First-principles data

1. orthorhombic SrScO4B in Pnma: HSE06 theoretical smallest valence-to-conduction band separation at the same k-point 5.93 eV, D_calc 3.93 g/cm3, decomposition energy (negative if stable) 24 meV atom⁻¹
2. rhombohedral Au3NiO6 in R-3m: r²SCAN+U bulk modulus B_0 54 GPa
3. Nb3Mo4 in R-3m, (02-21) surface: r2SCAN WF 3.69 eV
4. orthorhombic As2SeS2 in Pnma: DD-r²SCANH with spin-orbit coupling theoretical electronic band gap 3.03 eV; vs expt.: As2SeS2 (amorphous): optical gap = 1.79 eV (298 K, photon energy where absorption coefficient is about 8 cm-1, optical transmission)
5. rhombohedral VCuO3 in R-3c: r2SCAN enthalpy of formation -1.80 eV atom⁻¹
6. B19 MoRh in Pmma, spin-orbit: if heavy: r²SCAN with the coupling to phonons electronic heat capacity coefficient calculated with r2SCAN, after any correction for spin-orbit interaction 5.57 mJ/(mol K²)
7. Ga4Hf5O16 in C2/m: HSE06 theoretical electronic band gap 5.26 eV
8. rhombohedral HXeF in R3m: the Bethe-Salpeter equation (on r²SCAN's bands) BSE binding energy of the lowest singlet exciton 1.885 eV, ΔE_ST 1063.0 meV, lowest bright exciton oscillator strength for optimally polarised light 0.4 per nm³, total oscillator strength of the lowest bright exciton 0.29 per nm³, energy spacing from the lowest singlet exciton (S_1) to the first nondark one 0.000 meV, E(first bright exciton) − E(S_1) 0.000 meV
9. orthorhombic Nb2PbO6 in Amm2: r²SCAN+rVV10 D_calc 6.45 g/cm3, decomposition energy (negative if stable) 50 meV atom⁻¹, cohesion energy 6.35 eV atom⁻¹; vs expt.: Nb2PbO6 (phase not stated): density = 6.6 g/cm³ (298 K)
10. rhombohedral Sn2CuIrRhZr2Li in R3m: r²SCAN+rVV10 enthalpy of formation -0.71 eV atom⁻¹
11. trigonal Nb2TaLiNa2O6 in P3m1: HSE06 theoretical electronic band gap 2.22 eV
12. monoclinic ordered Mg0.5Cd0.5P2 in Pc: r²SCAN+rVV10 average volume per atom 23.0 A^3/atom
13. zinc-blende GeC in F-43m, temperature: 300, mass of: Ge, mass: 28.1: Boltzmann equation in r²SCAN+rVV10, with Ge's mass set to 28.1 average lattice thermal conductivity at 300 K (BTE, r2SCAN) with the atomic mass of one element changed 360.73 W/m-K, maximum directional κ_L at 300 K from the r2SCAN phonon Boltzmann transport equation with one element's mass modified 360.73 W/m-K, lattice thermal conductivity along the least conductive direction at 300 K (BTE, r2SCAN, one element's atomic mass modified) 360.73 W/m-K, r2SCAN-BTE phonon thermal conductivity anisotropy factor (highest/lowest direction) at 300 K after changing the atomic mass of one element 1.00, r2SCAN BTE isotope-pure κ_ph at T = 300 K, averaged over directions, with one element assigned a different mass 487.49 W/m-K, average frequency-normalised phonon broadening at 300 K from Boltzmann transport in r2SCAN with a modified mass for one element 0.15 %
14. triclinic Ca7Ge4Cl28 in P-1: DD-r²SCANH with spin-orbit coupling lowest direct band-to-band transition energy minus band gap in DD-r2SCANH 0.01 eV
15. orthorhombic SiB2O5 in Pbam: r2SCAN elastic shear modulus 190 GPa, Young's modulus E 463 GPa
16. rhombohedral In4Ag3NaS8(01-12) surface in R-3m: r2SCAN surface energy 0.38 J/m²
17. BaCu in P63/mmc, spin-orbit: if heavy: phonons alone in r²SCAN, at 300 K resistivity due to electron-phonon scattering at 300 K 32.09 μΩ·cm, electron MFP at 300 K (r²SCAN, incl. SOC correction if any) 11.1 nm
18. TlNbI6 in R3: r²SCAN+rVV10 average volume per atom 40.2 A^3/atom
19. Mg6SeS5 in C2/m: HSE06 phonon thermal conductivity along a at 300 K from the BTE with HSE06 force constants 6.02 W/m-K, HSE06 phonon thermal conductivity in the b direction at 300 K from Boltzmann transport theory 5.66 W/m-K, lattice thermal conductivity along the c axis at 300 K (BTE, HSE06) 6.07 W/m-K, phonon mean free path at 50% cumulative lattice thermal conductivity at 300 K (BTE, HSE06) 38.2 nm, orientation-averaged phonon thermal conductivity at 300 K excluding phonon-isotope scattering (BTE with the HSE06 hybrid functional) 5.91 W/m-K, relative weight of the four-phonon channel in the scattering of phonons that carry heat, from HSE06-based Boltzmann transport at 300 K 10.4 %
20. rhombohedral Cu4Te3 in R-3m: r2SCAN spin polarization of the current (negative for minority spin) 0.00 %, minimum plasma energy ħω_p over all directions 2.23 eV, ħω_p (largest principal component) 4.49 eV, ρλ 17.9 10⁻¹⁶ Ω m², resistivity × electron MFP, best axis 13.5 10⁻¹⁶ Ω m², ρ_0λ along the worst transport axis 51.2 10⁻¹⁶ Ω m²
21. LiAl2Ti2NbO10 in Amm2: HSE06 theoretical electronic band gap 4.45 eV
22. monoclinic W3Ni2Cs2O12 in C2/c: r²SCAN+U D_calc 5.54 g/cm3, decomposition energy (negative if stable) 123 meV atom⁻¹
23. monoclinic TaSn3Nd3PbO14 in P21: r2SCAN phonon thermal conductivity κ_ph in the direction where it is highest, from the Boltzmann equation with r2SCAN at 300 K 1.55 W/m-K
24. MgWO4 in C2: r²SCANh static relative permittivity 16.8; vs expt.: MgWO4 (P2/c): static permittivity = 18 (298 K, eps11 component, 5-500 kHz)